Computed values

When a vacancy of In next to interstitial F in bixbyite In2O3 [Ia-3] (on the In site with 6 O neighbours at a mean 2.19 Å, net spin 2 μB at charge 0 and 1 μB at charge -1) is calculated with DD-r2SCAN + one-dimensional multiphonon theory with HSE06 coupling (remark: the same atoms are lower as another defect; one charge is never the lowest (negative U); the host also self-traps holes; from an extrapolated curve; other routes probably dominate; such values missed their lab check badly, and real capture can be far faster), the direct multiphonon-emission cross section for valence-band hole capture at 300 K, q = -1 is 2.9e-17 cm². We ran HSE06 + one-dimensional multiphonon theory on the (Zn(Si)–Ge(Si)) defect complex in c-Si (spin magnetic moments of 1 and 0 μB in charge states -1 and -2, respectively) (remark: the carrier changes its orbital on the way; such values missed their lab check badly, and real capture can be far faster) and found that its σn (direct multiphonon, 300 K, q = -1) is 1.7e-18 cm², its σn (direct multiphonon, 150 K, q = -1) is 1.5e-19 cm², its σn (direct multiphonon, 450 K, q = -1) is 5.1e-18 cm², its electron trapping coefficient at 300 K via direct multiphonon emission, trap charge state -1 prior to capture is 3.5e-11 cm³/s and its thermal activation energy of σn near 300 K, electron capture at q = -1 is 0.08 eV. When the Ge(Mg) defect in rock-salt MgO (spin magnetic moments of 1 and 0 μB in charge states +1 and 0, respectively) is calculated with r2SCAN + one-dimensional multiphonon theory with HSE06 coupling (remark: one charge is never the lowest (negative U); other routes probably dominate; such values missed their lab check badly, and real capture can be far faster), the direct multiphonon-emission cross section for valence-band hole capture at 300 K, q = 0 is 4.2e-22 cm². When the (V(O)–C(O)) defect complex in alpha-Al2O3 [R-3c, No. 167] (spin magnetic moments of 1 and 0 μB in charge states +3 and +2, respectively) is calculated with HSE06 + one-dimensional multiphonon theory (remark: it has rearranged away from the named sites; one charge is never the lowest (negative U); the repulsion is overstated; such values missed their lab check badly, and real capture can be far faster), the direct multiphonon-emission cross section for valence-band hole capture at 300 K, q = +2 is 3.7e-22 cm², the direct multiphonon-emission cross section for valence-band hole capture at 150 K, q = +2 is 8.5e-24 cm², the direct multiphonon-emission cross section for valence-band hole capture at 450 K, q = +2 is 2.4e-21 cm², the hole capture coefficient Cp at 300 K by direct multiphonon capture, initial charge state +2 is 3e-15 cm³/s and the thermal activation energy of σp near 300 K, hole capture by the defect in charge state +2 is 0.13 eV.